[HSE06 + transition-state theory with r2SCAN prefactors] F_O in amorphous Ga-Zn oxide (Ga:Zn = 1:5), mean over sites (remark: a learned potential made the glass; not checked against measurements; a lower hop is often missed; one hop doesn't show how mobile it is): log10 of the F jump frequency per second via the lowest-barrier path, q = +1, at 100 °C = -5.1, log10 of the F jump frequency per second via the lowest-barrier path, q = +1, at 250 °C = 0.1, log10 of the F jump frequency per second via the lowest-barrier path, q = +1, at 400 °C = 3.1
[RPBE ΔSCF on r2SCAN+rVV10 geometries] Ta(110) (clean surface), Si atom (bonded to 3 C and Cl) of intact adsorbed SiMe3Cl, coverage 0.81 per nm² (remark: not checked against measurements; at best metastable, as a reacted form is lower; a charge-transfer final state, so the main line may lie higher): Si 2p3/2 CLS (reference: Si bonded to 3 C and Cl in gaseous SiMe3Cl, adsorbate-free surface WF added) = -1.01 eV